hexagonal SnNi3; DFT-r2SCAN; ΔE_f -0.13 eV/atom [lab value: formation enthalpy = -99.6 kJ/mol, or -0.258 eV/atom (LT, 298 K, nominal composition Ni0.74Sn0.26, tin solution calorimetry)]
rhombohedral IrSrBaSi (R3m); r2SCAN+rVV10; ΔE_f -0.55 eV/atom
HfTa2Se4S2 (Pm); r2SCAN+rVV10; ΔE_f -1.15 eV/atom
cubic GaRuCoTi (F-43m); DFT-r2SCAN; ΔE_f -0.60 eV/atom
monoclinic TcPuF7 (P21); DFT-r2SCAN; ΔE_f -3.22 eV/atom
orthorhombic Co2Ge (Pnma); DFT-r2SCAN; ΔE_f 0.01 eV/atom
orthorhombic Cs5SbO (Immm); r2SCAN+rVV10; ΔE_f -0.83 eV/atom
monoclinic Ga4Hg11As4Br16 (C2/m); r2SCAN+rVV10; ΔE_f -0.59 eV/atom